Calculated properties

We ran rev-vdW-DF2 on r2SCAN+rVV10 geometries on one NH3 molecule in organosilicate glass (SiCOH) with CH2 as a quarter of its bridges (modelled as Si32C16O48H32) (at one cell's lowest site, centred 2.53 Å from the nearest atom of the undisturbed glass, closest contact H to O 2.44 Å) (remark: not checked against measurements; the glass is a bond-switching model) and found that its solution energy (from the free gas, negative if bound) is -0.50 eV.